First-principles data

When Pnnm OsAs2(101) on Fd-3m Ge(100) is calculated with r2SCAN+rVV10, the work of separation W_sep is 1.83 J/m2, the shortest film–substrate distance is 2.44 angstrom and the interface dipole (ID) is 0.372 eV.

We ran r2SCAN with HSE06 band edges on the SiGe(100)–Cr3Si interface and found that its electron Schottky barrier is 0.710 eV and its hole Schottky barrier is 0.324 eV.